Simulation summary

PBEsol run on PdGa3 [Cmcm], (100) surface, 8.5 Å film finished: mean density of states in a window of roughly ±0.2 eV centred on E_F = 0.355 states/eV per atom